Computed values

1. parallel-plate capacitor of wurtzite-type Al0.67Sc0.33N(0001) with both Pt(111) plates grounded, 8 cation planes thick, ordered alloy with zigzag chains of the rarer cation, fcc Pt strained to fit the film, abrupt single-domain model, with Al in place of the metal of the electrode's first plane at its top interface, at the bottom electrode: PBEsol on r²SCAN+rVV10 geometries (remark: the same calculation in r2SCAN+rVV10 missed its lab check; an electrode reconstructed; includes any change in the interface's bonding) ΔφBn on switching P from pointing toward the electrode to pointing away from it -0.39 eV
2. rock-salt magnesium oxide, lithium substituting for magnesium next to a magnesium monovacancy (LiMg–VMg), charge 0, spin 1/2, about C2v symmetry, nucleus: O with 5 Mg at 2.00 to 2.06 Å, 3.07 Å from the atom with the most spin, mean of 2 alike: HSE06 ¹⁷O A-tensor eigenvalue of smallest magnitude -0.56 MHz, intermediate-magnitude principal value of the ¹⁷O hyperfine tensor -0.56 MHz, largest-magnitude principal value of the ¹⁷O hyperfine tensor -7.87 MHz, core-polarisation term of the isotropic ¹⁷O HFCC 1.84 MHz
3. gallium zinc oxide (amorphous, 1 Ga per 5 Zn), O atom (bonded to 5 Zn; 2.91 Å from the defect) at interstitial H (charge +1; as a hydroxyl; nearest metals Zn at 2.4 Å, Zn at 2.5 Å, Zn at 2.5 Å, Zn at 2.6 Å and Zn at 2.8 Å): HSE06 on r²SCAN geometries (remark: such values missed their lab check; a learned potential made the glass; includes a lasting rearrangement of the glass) ¹⁷O quadrupole coupling constant (C_Q) 2.90 MHz
4. tetragonal P4mm KNbO3(001) ferroelectric capacitor with Ir(001) electrodes under short-circuit boundary conditions, 16 cation planes thick, ending in NbO2 below and KO above, fcc Ir strained to fit the film, abrupt single-domain model, polarized toward the top interface, reached by spontaneous reversal from the opposite polarity: PBEsol on r²SCAN+rVV10 geometries (remark: the same calculation in HSE06 missed its lab check; sensitive to the k-mesh; a band edge is near the Fermi level in r2SCAN+rVV10, so carriers may spill into the film) electron barrier height for polarization directed away from the interface 0.11 eV, electron Schottky barrier height with polarization pointing toward the interface -0.16 eV, hole injection barrier at the electrode from which the polarization points away 1.44 eV, EF − EV at the interface that the polarisation points towards 1.71 eV
5. splitting of surface-bound HCHO into surface-bound CH2 and O on the iridium (111) surface already carrying 1.9 cyclopentadienyl ligands per square nanometer, 1.61 nm² cell: optB88-vdW//rev-vdW-DF2 (remark: the same calculation in rev-vdW-DF2 missed its lab check on clean surfaces' barriers; the layer has a lower arrangement that the search missed) transition-state energy relative to the adsorbed reactant 1.00 eV
6. β-Si3N4(0001) with NH2 and NH coverages of 6.0 and 6.0 nm⁻², band of the C-C stretch of CH2 bonded to two C (mixed with the bend of CH bonded to two C and Ru; C-C stretch of CH bonded to two C and Ru; one mode per cell) at the reacting site after the step Ru(chd)(CO)3 → Ru(chd)(CO)2* + CO (chd = 1,3-cyclohexadiene), 1.5 nm² cell: r²SCAN+rVV10 (remark: not checked against measurements; the product may have lower forms) infrared intensity I⊥ (per cell, field perpendicular to the surface plane) 0.3 km/mol
7. diffusion of the interstitial O along the Σ7 (321)[-111] symmetric tilt grain boundary in CsCl-type NiAl: PBEsol (remark: not checked against measurements; some host atoms leave their sites in the lowest form) barrier height for diffusive migration along [-111] 0.39 eV, barrier height for diffusive migration along [1-45] 1.37 eV, minimum migration barrier over directions, relative to the bulk value 0.24 eV, migration barrier in the easiest direction minus the bulk's, plus the segregation energy -1.09 eV
8. Cl-doped wurtzite CdS (P6₃mc) with 6.25% of the S sites replaced by Cl (1.2×10²¹ cm⁻³), periodic array of neutral dopants, at the undoped r2SCAN+rVV10 lattice, no spin-orbit coupling: LAK on r²SCAN geometries (remark: not checked against measurements) band velocity at the Fermi surface normalized to the undoped band's (corrected for the dopant array's band folding) 0.99, Bloch character of the unfolded band at the Fermi energy 93 %, proportion of the band's wavefunction weight on Cl sites at E = EF 4.5 %, wavefunction weight of the undoped band on the replaced atom at kF 3.3 %
9. tantalum phosphide (space group I4_1md, No. 109), unsupported (001) film with a thickness of 1.14 nm, made, 8 atomic layers, unlike faces with the top one Ta-terminated, with 9 Cl atoms/nm² adsorbed in an ordered layer on the top face: r2SCAN (remark: not checked against measurements; for the clean film: magnetic here, unlike the bulk, perhaps spuriously) E_ads per Cl atom (vs. ½ Cl2, negative = exothermic, ZPE excluded) -3.62 eV
10. substrate-free ZrO2 film 6 cation layers thick, cut parallel to the (-111) plane of the monoclinic P21/c crystal, bare, doped with 1 Y for Zr and 1 interstitial H per 44 Å² cell, dopants in the second cation layer: one-shot HSE06 on r²SCAN+rVV10 orbitals and geometries (remark: the same calculation in r2SCAN+rVV10 missed its lab check) energy of segregation from the film centre (negative if exothermic) 0.030 eV per Y
11. Ru(tmm)(CO)3 adsorbed on Ru(10-15) precovered with 11.8 H per nm², 1.69 nm² cell, tmm: trimethylenemethane: rev-vdW-DF2 (remark: this method missed its lab check on clean surfaces; a ligand is bound by another atom than usual) adsorption energy ΔE_ads (exothermic negative) -3.48 eV
12. clean (111) surface of aluminum, F atom (bonded to W; F-W 1.87 Å) of intact adsorbed WF6, coverage 0.91 per nm²: r²SCAN+rVV10 (remark: partly dissociated, with a bond stretched by over 18%; at best metastable, as a reacted form is lower) vertical distance above the highest heavy atom of the adsorbate-free surface 4.0 Å
13. Nb4N3 (space group I4/mmm, No. 139), chlorine interstitial (Cl_i), most stable site, Cl next to 6 Nb and 12 N, Cl taken from Cl2 gas: RPBE on rescaled r²SCAN geometries (remark: not checked against measurements) E_sol (no ZPE) 3.09 eV, zero-point-corrected dissolution energy (zero-point term from r²SCAN) 3.12 eV
14. amorphous mixed oxide of indium, gallium and zinc in the atomic proportions 1:4:1, O atom (bonded to 2 Ga and 1 Zn; 3.52 Å from the defect) at an O vacancy (charge 0; the missing O was bonded to 3 Ga and 1 Zn; nearest metals Ga at 1.4 Å, Ga at 1.8 Å, Ga at 2.4 Å, Zn at 2.5 Å and Ga at 3.7 Å): LAK on r²SCAN geometries (remark: such values missed their lab check; a learned potential made the glass) ¹⁷O quadrupole coupling constant (C_Q) -4.73 MHz
15. Ta4Pd3Te16 (space group C2/m), r2SCAN structure, axes b < c < a: r2SCAN (remark: without dispersion, so weakly bound layers or chains may lie too far apart) Fermi velocity averaged over the Fermi surface 3.63 ×10⁵ m/s
16. anatase TiO2 (space group I41/amd), Fe migration by the interstitial mechanism, path: the lowest for long-range travel, charge +3: r2SCAN (remark: the supercell may bias an open shell's anisotropy; not checked against measurements) migration energy Em at ΔV/V0 = -1.5% (hydrostatic) 0.796 eV, migration energy Em at ΔV/V0 = +1.5% (hydrostatic) 0.776 eV, migration energy at -2% biaxial strain in the (001) plane 0.675 eV, migration energy at +2% biaxial strain in the (001) plane 0.914 eV, Em under [100] uniaxial stress at -1% strain (most favourable orientation) 0.717 eV, Em under [100] uniaxial stress at +1% strain (most favourable orientation) 0.774 eV
17. monoclinic zirconia, lanthanum substituting for zirconium next to titanium substituting for zirconium (LaZr–TiZr), charge 0, spin 1/2, about C1 symmetry, nucleus: Ti with 6 O at 1.85 to 2.14 Å, part of the defect, 2.89 Å from the atom with the most spin: HSE06 (remark: not checked against measurements; a lower, rearranged state exists) CQ(⁴⁷Ti) -16.9 MHz, quadrupole asymmetry parameter 0.63
18. hydroxylated α-Al2O3(0001), with 15.3 bridging OH per nm², N atom (in C8H24N4Ta; bonded to 2 C and Ta; accepting an H bond from O; one of 4 alike) of the adsorbed product of the step O-H* + Ta(NMe2)5 → O-Ta(NMe2)4* + HNMe2, coverage 0.73 per nm²: PBEsol ΔSCF on r²SCAN+rVV10 geometries (remark: not checked against measurements; the product may have lower forms) ΔBE(N 1s) referenced to N with 2 C neighbors and one Ta neighbor in gaseous Ta(NMe2)5, 5-atom average -1.11 eV
19. Si4O5N2/Si(001), Si atom (bonded to 1 H at 1.48 Å, 1 N at 1.71 Å and 2 Si at 2.32 to 2.33 Å; bonded to the added H; 1.3 Å into the Si from the interface) at interstitial H (charge +1; 0.1 Å into the Si from the interface) in a stack: PBEsol ΔSCF on HSE06 geometries (remark: atoms' shifts narrowly missed their lab check; one small model of the interface; includes a wider rearrangement of the stack; atoms move off their sites; the frozen core made Si's shifts 12% too large in test molecules) Si 2p BE shift vs. the same atom without the defect -0.61 eV, Si 2p chemical shift due to initial-state effects, relative to the same atom in the defect-free system -0.59 eV, contribution of final-state screening to the silicon 2p XPS shift compared with the same atom without the defect -0.02 eV
20. metathesis reaction WBr5 + SiH2Cl2 → WBr4Cl + SiH2BrCl in the gas phase: ωB97M-V//ωB97X-D3(BJ) (remark: not checked against measurements; strong spin-orbit coupling is left out) doublet TS enthalpy relative to isolated reactants (T = 298 K) 63.9 kJ mol⁻¹
21. the aqueous cleavage of the Si-N bond of SiF2-NH in the ring SiF2NH(SiH2NH)3 (a cluster model of silicon nitride) by OH⁻, 3 further explicit waters, etchant at 1 mol/L, associative path: ωB97M-V/SMD//B3LYP-D4 (remark: this method missed its lab check; the change with temperature is unreliable; ωB97M-V's Si-N barriers are far below those from measured etch rates) ΔG‡ at 80 °C (maximum rise in G from the reactants or any prior minimum) 59.6 kJ mol⁻¹, per-bond log10 TST rate (rate in s⁻¹) for 1 M etchant at T = 80 °C 4.1
22. amorphous Si2N2O with 1.7 NH2, 3.4 OH and 3.4 NH per nm², O atom (in HO2; bonded to O, and to Si of the surface) of the adsorbed product of the step NH2* + H2O2 → OOH* + NH3, coverage 0.85 per nm²: r²SCAN ΔSCF on r²SCAN+rVV10 geometries (remark: its lab check passed, but had no case like this; one small patch, and a learned potential made the glass; the surface is metastable, as it has a lower form; the product may have lower forms; less sure, as electrons probably drifted into a level that the hole pulls down) O 1s core ionization energy (relative to the vacuum level of the surface with no adsorbate, calibrated using one experimental peak) 538.31 eV, O 1s relative binding energy (substrate line set to zero) 1.96 eV, final-state contribution to the O 1s core-level shift relative to the substrate peak 0.50 eV
23. amorphous In-Zn oxide (In:Zn = 1:3), Zn atom (bonded to 4 O; 2.50 Å from the defect) at an O vacancy with one H 3.5 Å away (charge -1; as H on metal; the missing O was bonded to 1 In and 3 Zn; the metals nearest to the vacant site are Zn at 1.5 Å, Zn at 2.0 Å, Zn at 2.1 Å, In at 2.1 Å and In at 3.5 Å): r2SCAN (remark: not checked against measurements; a learned potential made the glass; it may ionize in a larger cell; metals trap two of the electrons, and in HSE06 such forms are almost never as stable as charge +1; without the cell's charged background, about 0.2 eV higher per unit of positive charge; with the core hole its sign may differ) Zn 1s binding energy shift in the initial-state approximation, relative to the Zn mean in the pristine film -0.04 eV, change in the atom's initial-state Zn 1s binding energy on introducing the defect -0.09 eV
24. α-cristobalite SiO2(101) with 4.9 single silanols per nm², band of the Si-O stretch of OH bonded to Si (mixed with the bend of OH bonded to Si; motion of the slab's own bonds; the lower in wavenumber of 2 such; one mode per cell) at the reacting site before the step O-MoCl4* + SiH4 → O-MoHCl3* + SiH3Cl (earlier: MoCl5 binds at O-H and loses Cl as HCl), 1.6 nm² cell: rev-vdW-DF2 average length of the stretching bonds 1.638 Å
25. bare Cu(111), C atom (bonded to 3 C and As) of intact adsorbed AsH2(tBu), coverage 1.14 per nm²: r²SCAN ΔSCF on r²SCAN+rVV10 geometries (remark: not checked against measurements; the hole is probably overscreened in this small cell) core-level C 1s binding-energy shift (relative to C bonded to 3 C and As in gaseous AsH2(tBu), after adding the adsorbate-free surface's work function) -0.62 eV, final-state (screening) part of the C 1s shift (relative to C bonded to 3 C and As in gaseous AsH2(tBu), after adding the adsorbate-free surface's work function) -2.13 eV
26. the reaction SiH2Cl2* → SiHCl2* + H* on Si-terminated PtSi(011) (axes b < a < c) precovered with 17.7 Pt per nm², 1.58 nm² cell: harmonic transition-state theory on r²SCAN+rVV10//rev-vdW-DF2 (remark: the same calculation in rev-vdW-DF2 missed its lab check on clean surfaces' barriers; an adsorbed state may be short-lived; it may split as it lands) decadic logarithm of the forward rate coefficient in s⁻¹ at 200 °C 12.1, decadic logarithm of the forward rate coefficient in s⁻¹ at 300 °C 12.1, decadic logarithm of the forward rate coefficient in s⁻¹ at 400 °C 12.1
27. zincite (zinc oxide), platinum substituting for zinc (PtZn), charge -1, 1 unpaired electron, Pt relaxed off the site, no free-carrier scattering, averaged over directions: PBEsol (partly with r²SCAN force constants) + T-matrix and Boltzmann transport (remark: the same calculation in r2SCAN missed its lab check on dopants that give free carriers; the defect's scattering is probably a little low; leaves out scattering by the defect's spin or reorientation) concentration of defects at which the phonon thermal conductivity at 300 K falls by 10% 3.7e+18 per cm³, concentration of defects at which the phonon thermal conductivity at 300 K falls by 50% 6.1e+19 per cm³
28. O vacancy near the a-Al2O3/ZnO(11-20) interface, 2.1 Å into the amorphous Al2O3 from interface 1, at a site bonded to 3 Al: HSE06 (remark: one site in one model; shallow levels aren't counted; a lower structure may be missing) charge state with the lowest formation energy at every Fermi level in the ZnO gap 2 e
29. zirconium silicate (space group I4_1/amd, No. 141), sodium substituting for silicon (NaSi): r²SCAN with HSE06 band edges (remark: the host's gap may be too narrow; the carriers probably lie mostly on the host's atoms) (+3/+2) CTL above the VBM 0.90 eV, (+3/+2) CTL below the CBM 5.55 eV, (+2/+1) CTL above the VBM 1.16 eV, (+2/+1) CTL below the CBM 5.29 eV, (+1/0) CTL above the VBM 1.66 eV, (+1/0) CTL below the CBM 4.79 eV
30. Al3Os2 (space group I4/mmm, No. 139), unsupported (110) film with a thickness of 0.22 nm, made, 1 atomic layer, 300 K, current along [1-1-1]: r2SCAN (remark: not checked against measurements; magnetic here, unlike the bulk, perhaps spuriously) ballistic Landauer conductance per unit width at μ − EF = -0.2 eV 2.04 G₀/nm, ballistic Landauer conductance per unit width at μ − EF = -0.1 eV 2.08 G₀/nm, ballistic Landauer conductance per unit width at μ − EF = +0.1 eV 2.05 G₀/nm, ballistic Landauer conductance per unit width at μ − EF = +0.2 eV 1.89 G₀/nm
31. aqueous cleavage of the Si-As bond of SiH2(OH)-AsH2 (a cluster model of arsenic-doped silicon) by water (helped by H3PO4), 3 further explicit waters, etchant at 1 mol/L, direct path with no adduct: ωB97M-V/SMD//B3LYP-D4 (remark: this method missed its lab check) G(reactant complex) − G(separated reactants) at 25 °C 21.8 kJ mol⁻¹, TS1 Gibbs energy minus the sum of the isolated reactant Gibbs energies (H transfer, T = 25 °C) 83.4 kJ mol⁻¹, ΔG(INT) vs. separated reactants (bond intact, 25 °C) 67.9 kJ mol⁻¹, Gibbs energy of the second transition state relative to the separated reactants (Si-O forms, Si-As breaks and H transfer, 25 °C) 69.6 kJ/mol, ΔG of the product complex vs. separated reactants (25 °C) -44.3 kJ mol⁻¹
32. NH3* on Mo(110) at an acac precoverage of 2.3 nm⁻², 1.75 nm² cell, acac: acetylacetonate: rev-vdW-DF2 (remark: this method missed its lab check on clean surfaces; the layer has a lower arrangement that the search missed; the clean surface's cell may differ in width) shift in adsorption energy vs. the clean surface (positive if weaker) 0.06 eV